DFT results

Task: estimate the PBEsol result for a free-standing 0.68 nm thick (111) film of Pt (space group Fm-3m) (3 atomic layers, with 7.5 O atoms/nm² adsorbed in an ordered layer on the top face).
Answer: relaxed interlayer spacing (layers 1 and 2 from the top) 2.268 Å and relaxed interlayer spacing (layers 2 and 3 from the top) 2.287 Å